First-principles data

| Crystal | Symmetry | Theory | Result |
|---|---|---|---|
| Zr-Pt-Al compound Zr2PtAl2 | P4/mbm, tetragonal | r2SCAN meta-GGA | volume 18 Å³/atom |
| Ca-Cu-In compound Ca4CuIn | C2/c, monoclinic | r2SCAN meta-GGA | formation energy from the elements -0.2 eV atom⁻¹ |
| yttrium rhodium copper boride Y2Rh5CuB2 | P4/mbm, tetragonal | r2SCAN meta-GGA | hyperbolic bandwidth 0.00 eV; mean ε2 over 800–2500 nm (interband only, no Drude term) 28 |
| calcium silicide Ca3Si5 | P-62m, hexagonal | r2SCAN meta-GGA | bulk modulus K 54 GPa |
| praseodymium platinum oxide Pr2PtO4 | Cmce, orthorhombic | r2SCAN meta-GGA | Pr 5d orbital occupancy per atom 1.3; centre of gravity of the occupied Pr 5d states with respect to the top of the valence band -2.98 eV; Pt 5d orbital occupancy per atom 8.3; centre of gravity of the occupied Pt 5d states with respect to the top of the valence band -2.52 eV; O 2p orbital occupancy per atom 4.9; centre of gravity of the occupied O 2p states with respect to the top of the valence band -2.86 eV |
| Ti-Co compound TiCo2 | P6_3/mmc, hexagonal | r2SCAN meta-GGA | imaginary part of the interband dielectric function at 0.5 eV 103; imaginary part of the interband dielectric function at 0.75 eV 82; imaginary part of the interband dielectric function at 1 eV 54; imaginary part of the interband dielectric function at 1.25 eV 44; imaginary part of the interband dielectric function at 1.5 eV 32; imaginary part of the interband dielectric function at 2 eV 23 |
| lithium copper iridium oxide Li2Cu2IrO6 | C2/m, monoclinic | r2SCAN meta-GGA | effective mass of electrons at an angle of 9° to the crystallographic a axis 2.4 m_e; effective mass of electrons at an angle of 9° to the normal of the ab plane 5.0 m_e; conduction-band effective mass along b 5.3 m_e |
| CuNbS3 | Pnma | r2SCAN meta-GGA | energy separation between the two highest valence bands 0.00 eV |
| niobium aluminum boride Nb5Al3B | P6_3/mcm, hexagonal | r2SCAN meta-GGA | Nb 4d orbital occupancy per atom 4.2; band center ε_4d − EF of occupied Nb states -2.14 eV; Al 3p orbital occupancy per atom 2.2; band center ε_3p − EF of occupied Al states -2.36 eV; B 2p orbital occupancy per atom 2.3; band center ε_2p − EF of occupied B states -3.15 eV |
| ordered Sc2AgIn0.5Ga0.5 | R-3m, rhombohedral | r2SCAN meta-GGA | Ga-site field-gradient asymmetry parameter 0.00; modulus of the gallium nuclear quadrupole coupling e²Qq/h 1.71 MHz; max. NQR freq. (Ga) 0.857 MHz |
| C11H16N2O2S | P-1 | r2SCAN+rVV10 | ⟨V_Bader⟩(C) 9.5 Å3; ⟨V_Bader⟩(H) 6.2 Å3; ⟨V_Bader⟩(O) 18.5 Å3; ⟨V_Bader⟩(N) 11.1 Å3; ⟨V_Bader⟩(S) 5.7 Å3 |
| Zn2Pt2RhMgY3 | Amm2, orthorhombic | r2SCAN meta-GGA | ⟨V_Bader⟩(Y) 15.3 Å3; ⟨V_Bader⟩(Mg) 7.0 Å3; ⟨V_Bader⟩(Rh) 27.8 Å3; ⟨V_Bader⟩(Pt) 31.5 Å3; ⟨V_Bader⟩(Zn) 17.4 Å3 |
| NdRh2B2C | I4/mmm | r2SCAN meta-GGA | CIELAB lightness L* 75; CIE 1976 a* coordinate 0.00; yellowness (b*) -3; CIE 1976 a,b chroma 3 |
| tungsten iridium phosphide WIrP | Pnma, orthorhombic | r2SCAN meta-GGA | real permittivity ε′ at 633 nm 18; ε2 at 633 nm 28 |
| potassium silver phosphide K2AgP | Cmcm, orthorhombic | r2SCAN+rVV10 | closest Ag–P contact distance 2.44 Å; K–K nearest-neighbor distance 3.32 Å |
| iron vanadium selenide FeV2Se4 | Cm, monoclinic | r2SCAN meta-GGA | ratio of bulk to shear moduli (K/G) 1.55; longitudinal sound velocity 4.66 km s⁻¹; transverse wave speed cT 2.74 km s⁻¹; vm 3.04 km s⁻¹; TD 338 K; theoretical minimum κL 0.79 W m-1 K-1 |
| CaIr5P2 | Immm | r2SCAN meta-GGA | mean Bader charge on calcium atoms 1.44 e; mean Bader charge on iridium atoms -0.34 e; mean Bader charge on phosphorus atoms 0.13 e |
| Chevrel-phase Mo6TlS8 | - | r2SCAN meta-GGA | volume 20 Å³/atom |
| barium cerium beryllium arsenide Ba2CeBe2As4 | C2/m, monoclinic | r2SCAN+rVV10 | closest Be–As contact distance 2.32 Å; closest Ce–As contact distance 2.87 Å; closest Ba–As contact distance 3.28 Å |
| scandium titanium molybdenum carbide ScTiMo2C3 | Cm, monoclinic | r2SCAN meta-GGA | imaginary part of the interband dielectric function at 0.5 eV 58; imaginary part of the interband dielectric function at 0.75 eV 43; imaginary part of the interband dielectric function at 1 eV 34; imaginary part of the interband dielectric function at 1.25 eV 31; imaginary part of the interband dielectric function at 1.5 eV 24; imaginary part of the interband dielectric function at 2 eV 19 |
| Sr-Ca-Pd compound SrCa3Pd | Pm, monoclinic | r2SCAN meta-GGA | maximum ρλ over the transport axes 34.2 ×10⁻¹⁶ Ω m² |
| lanthanum scandium tin oxide La2Sc4Sn3O2 | I4/mmm, tetragonal | r2SCAN meta-GGA | density of states at the Fermi energy 0.33 per eV per atom |
| Ba3Ga4Al4 | Immm | r2SCAN meta-GGA | ⟨V_Bader⟩(Ba) 28.1 Å3; ⟨V_Bader⟩(Ga) 31.6 Å3; ⟨V_Bader⟩(Al) 19.7 Å3 |
| Ti-Pd-Cu-In compound TiPdCuIn | F-43m, cubic | r2SCAN meta-GGA | 11 component of the elastic stiffness tensor in Voigt notation 161 GPa; 12 component of the elastic stiffness tensor in Voigt notation 140 GPa; 44 component of the elastic stiffness tensor in Voigt notation 79.1 GPa |
| Li2O2 (lithium peroxide) | P-6m2, hexagonal | r2SCAN meta-GGA | electron mass m* in the basal (ab) plane 4.3 m_e; me* along c 0.26 m_e |
| Rh-In compound RhIn5 | Pmma, orthorhombic | r2SCAN meta-GGA | imaginary part of the interband dielectric function at 0.5 eV 61; imaginary part of the interband dielectric function at 0.75 eV 56; imaginary part of the interband dielectric function at 1 eV 49; imaginary part of the interband dielectric function at 1.25 eV 51; imaginary part of the interband dielectric function at 1.5 eV 50; imaginary part of the interband dielectric function at 2 eV 29 |
| Mo-Co-Ru compound MoCoRu2 | P4/mmm, tetragonal | r2SCAN meta-GGA | real permittivity ε′ at 633 nm -12; ε2 at 633 nm 52 |
| C14H13BrClN3O3 | P-1 | HSE06 hybrid DFT | calculated direct band gap 3.04 eV; calculated energy gap including spin-orbit interaction 3.04 eV |
| thallium silver copper chloride Tl2AgCuCl6 | I4/mmm, tetragonal | r2SCAN+rVV10 | closest Cu–Cl contact distance 2.30 Å; closest Ag–Cl contact distance 2.45 Å; closest Tl–Cl contact distance 3.45 Å |
| CuInP2Se6 (CIPSe) | P-31c, trigonal | r2SCAN+rVV10 | average electron effective mass 0.20 m_e |
| HgLiOCl | Pmma, orthorhombic | r2SCAN + spin-orbit coupling | magnitude of the valence-band spin splitting 0.00 meV; α (VB spin splitting) 0.00 eV Å; conduction-band spin splitting 0.00 meV; coefficient α of the linear-in-k spin splitting in the conduction band 0.00 eV Å |
| CuMnSe2O8 | C2/m, monoclinic | HSE06 hybrid DFT | calculated direct band gap 3.25 eV |